Simulation summary

* an antiparallel bilayer of MoSi2N4 in AbBcBbA CbBaBbC stacking, sites lettered from the bottom, anions in capitals: optB86b-vdW (remark: not checked against measurements; sensitive to the choice of valence shells) energy relative to AbBcBbA BaAcAaB stacking 37.79 meV per unit cell, interlayer spacing between the facing atomic planes 3.109 Å
* antiparallel bilayer of WSi2N4 in AbBcBbA AcCbCcA stacking, sites lettered from the bottom, anions in capitals: DFT (LDA) (remark: not checked against measurements) energy relative to AbBcBbA BaAcAaB stacking 61.97 meV per unit cell, interlayer spacing between the facing atomic planes 3.604 Å